Crystal, Symmetry, Case, Method, Remark, Number of unpaired electrons in the 0 charge state, Number of unpaired electrons in the -1 charge state
SiSeS, "C2/m, No. 12", N(Se), r²SCAN+rVV10 with HSE06 band edges, further charges may be stable, 1, 0.00